DFT results

We ran PBEsol+D3(BJ) on AgNCO (space group P-1, No. 2) and found that its relative energy vs. Cmcm ordering is 6.392 meV/atom.

We ran LDA on LaCu2AsP (space group Fmm2) (remark: doubtful: it includes the strain energy of another functional's geometry) and found that its relative energy vs. Cmcm ordering is -0.300 meV/atom.

When NbTa2C3 (space group I4/mmm, No. 139) is calculated with AM05 (remark: doubtful: it includes the strain energy of another functional's geometry), the relative energy vs. Cmcm ordering is -1.383 meV/atom.

We ran HSE06 on Zr3GeP (space group Cm, No. 8) (50% unlike-species pairs, Cm ordering) (remark: doubtful: it includes the strain energy of another functional's geometry) and found that its relative energy vs. Cmcm ordering is 120.2 meV/atom.

We ran HSE06 on TlInCuCl2Br2 (space group I4mm) (remark: doubtful: it includes the strain energy of another functional's geometry) and found that its relative energy vs. Cmcm ordering is -5.059 meV/atom.

When ZnCaBaSe3 (space group P1, No. 1) (61% unlike-species pairs, P1 ordering) is calculated with MACE-MPA-0 (machine-learned potential), the relative energy vs. Cmcm ordering is 44.29 meV/atom.

We ran MACE-MPA-0 (machine-learned potential) on V2Hf2SiGe (space group Fmm2, No. 42) and found that its relative energy vs. Cmcm ordering is -8.823 meV/atom.

When IrSrBaO4 (space group I4mm, No. 107) is calculated with vdW-DF-C09 (remark: doubtful: it includes the strain energy of another functional's geometry), the relative energy vs. Cmcm ordering is -8.120 meV/atom.